DFT results

## AuCsO₂ [Cmcm, #63]
r2SCANh results
computed bandgap energy: 2.96 eV

## CuLiO₂ [Cmcm, #63]
r2SCAN+rVV10 results
volume per atom: 10.3 Å³ per atom

## Sc₃BC₄ [C2/m, #12], spin-unpolarized
DFT (r2SCAN) results
ΔHf: -0.28 eV/atom

## YAgTe₂ [R3m, #160]
r2SCAN+D3 results
net magnetization: 0.00 μ_B/atom